Simulation summary

| crystal | space group | case | method | result |
|---|---|---|---|---|
| Cd2SSe | P3m1, no. 156 | - | GGA-PBE | elastic stiffness coefficient c44 13.61 GPa; polycrystalline Poisson's ratio ν (Hill average) 0.353; longitudinal sound speed in the polycrystalline material 3.727 km s⁻¹; polycrystalline shear wave velocity 1.777 km s⁻¹; Debye temperature ΘD from the average sound velocity 196.3 K |
| InAl3N4 | P3m1 | - | PET-OMat-S (machine-learned potential) | E_f -1.0 eV atom⁻¹ |
| NbO2 | C2/m | (001) surface, 6.3 Å film | PET-OMAD-S (machine-learned potential) | surface energy per unit area 1.0 J/m² |
| Sc3AlN4 | R-3m | (11-20) surface, 4.6 Å film | r²SCAN | computed band gap 0.3 eV |